Calculated properties

Formula  Symmetry  System  Functional  Mean distance to the nearest neighbour [Å]  Distance between the film's outermost nuclei [Å]  Shortest distance between two atoms [Å]
Ni₂PdCoFe₂ (100)  No. 12  3.8-Å-thick slab  DFT (PBEsol)  2.350  2.299  2.295